DFT results

HSE06 hybrid DFT predicts that K₂SrTa₂O₇ (I4/mmm) (-3% strain applied along the [110] axis) has a calculated minimum direct energy gap of 4.128 eV, a direction-averaged hole mass mh (harmonic mean) of 1.966 m_0, an energy relative to the unstrained structure of 9.102 meV per atom and a σ (uniaxial, tension positive) of -6.745 GPa.